DFT results

DFT (r2SCAN) gives orthorhombic Sc₃Ir (Cmcm) a unscreened plasma energy of free electrons of 2.50 eV, a least unscreened plasma energy over polarisations of 1.62 eV, a lowest plasmon of 13.19 eV, a plasmonic quality −ε1/ε2 at 633 nm of 0.02, a sunlight absorbed by an opaque piece of 45 % and a daylight through a 10 nm film of 28 %.

r²SCAN+rVV10 predicts that 193Ir Mössbauer spectroscopy of rhombohedral La₇IrI₁₂ (R3̄) has an isomer shift against Ir metal (Ir) of 3.62 mm/s.

DFT (r2SCAN) predicts that Sr3Ni2Rh7 (R-3m) has a Curie Weiss temperature of -105 K.

r²SCAN+rVV10 gives monoclinic CsNaZnI₄ (P2₁/m) a formation energy of -1.2 eV/atom.

r²SCAN shifted to the HSE06 gap predicts that monoclinic Tm(SO₄)(OH) (P2₁/c) has a refractive index at long wavelengths of 1.70, an electronic permittivity of 2.89, a refractive index at 589 nm of 1.71, a birefringence at long wavelengths of 0.011, a birefringence at 589 nm of 0.012 and a Abbe number of 77.

r²SCAN+rVV10 predicts that MnAuTe2 (R-3m) has a magnetic moment of 0.0 μB/atom.

hybrid DFT (HSE06) predicts that Ac3AgCo2O9 (Cc) has a sizes of the largest moments within atomic spheres (Co) of 2.92 μB, a sizes of the largest moments within atomic spheres (Ag) of 0.68 μB and a sizes of the largest moments within atomic spheres (O) of 0.16 μB.

DFT (r2SCAN) gives Mn2CoRu (P4/mmm) a site moments (Mn) of 3.21 μB, a site moments (Co) of 1.54 μB and a site moments (Ru) of -0.54 μB.

DFT (r2SCAN) predicts that TaSeO5 (P1) has an electron effective mass of 1.30 m_e.

DFT (r2SCAN) predicts that tetragonal MgCo₂Ga (P4/mmm) has a formation energy of 0.0 eV/atom.

r²SCAN+rVV10 gives monoclinic C₁₂H₈Cl₂N₄Pd (P2₁/c) a nearest neighbours (C–H) of 1.08 Å, a nearest neighbours (C–N) of 1.16 Å, a nearest neighbours (C–C) of 1.38 Å, a nearest neighbours (Pd–N) of 2.01 Å and a nearest neighbours (Pd–Cl) of 2.32 Å.

r²SCAN shifted to the HSE06 gap gives orthorhombic Rb₂MgHF₃ (Immm) a refractive index at long wavelengths of 1.50, an electronic permittivity of 2.25, a refractive index at 589 nm of 1.51, a birefringence at long wavelengths of 0.009, a birefringence at 589 nm of 0.010 and a Abbe number of 65.